According to DD-PBE0 on HSE06 geometries, substitutional Mg on the Al site neighboring substitutional C on the Al site (Mg<sub>Al</sub>–C<sub>Al</sub>) in sapphire (Al<sub>2</sub>O<sub>3</sub>) (charge +2, spin 1, about C1 symmetry, nucleus: O with 4 Al at 1.86 to 2.03 Å, 2.5 Å from the atom with the most spin) (remark: the sign means little, as η is near 1) has an e²qQ/h for ¹⁷O of 1.10 MHz.

According to r2SCAN on HSE06 geometries, substitutional Mg on the Hf site neighboring substitutional La on the Hf site (Mg<sub>Hf</sub>–La<sub>Hf</sub>) in ordered Hf<sub>0.5</sub>Zr<sub>0.5</sub>O<sub>2</sub> [#7] (polar orthorhombic phase, Hf and Zr in alternate (001) planes, charge 0, spin 1/2, about C1 symmetry, nucleus: O with 2 Hf at 2.08 to 2.14 Å, 1 O at 2.15 Å and 1 Zr at 2.22 Å, 2.15 Å from the atom with the most spin) (remark: a lower, rearranged state exists) has an e²qQ/h for ¹⁷O of -4.96 MHz and an integrated spin magnetization in the atom's Voronoi volume of 0.365 electrons.

According to r2SCAN on HSE06 geometries, W on Hf's site next to a vacancy of Hf in monoclinic HfO2 [P21/c] (charge -3, spin 1/2, about C1 symmetry, nucleus: O with 3 Hf at 2.08 to 2.27 Å and 1 W at 2.31 Å, 2.31 Å from the atom with the most spin) has an e²qQ/h for ¹⁷O of -1.20 MHz and an integrated spin magnetization in the atom's Voronoi volume of 0.027 electrons.

At the HSE06 level, an O-site vacancy neighboring substitutional Ti on the Zr site (V<sub>O</sub>–Ti<sub>Zr</sub>) in monoclinic ZrO<sub>2</sub> [#14] (charge +1, spin 1/2, on the O site with 3 Zr at a mean 2.09 Å, about C1 symmetry, nucleus: O with 1 Ti at 1.95 Å and 2 Zr at 2.11 to 2.17 Å, 1.95 Å from the atom with the most spin) (remark: the sign means little, as η is near 1) shows an e²qQ/h for ¹⁷O of -1.27 MHz and an asymmetry parameter η of 0.95.